Computed values

Crystal & Space group & Functional & Remark & Lowest plasmon energy (best-conducting or mean polarization) [eV] \\
\hline
Ge3 S1 Th4 & R$\bar{3}$m & r2SCAN, for the best-conducting or the mean polarisation & above a zero of ε1 at 1.02 eV that is too damped to count & 14.95 \\
LiSb4Te7 & P-3m1 & r2SCAN+rVV10, for the best-conducting or the mean polarisation & above a zero of ε1 at 0.18 eV that is too damped to count & 16.35 \\
Ca2 O3 Sc1 & Immm & r2SCAN, for the best-conducting or the mean polarisation & - & 2.36 \\
W2P3 & C2/m & r2SCAN, for the best-conducting or the mean polarisation & above a zero of ε1 at 1.05 eV that is too damped to count & 23.16 \\